## NaLiHgTe2 (P-4m2)
AM05 results
mean electron effective mass: 0.08 m_e

## SnSiO4 (C2/m)
DFT-r2SCAN results
mean electron effective mass: 0.57 m_e